Task: estimate the r2SCAN result for tetragonal ScHS (I4_1md, #109).
Answer: average volume per atom 12.5 Å³ per atom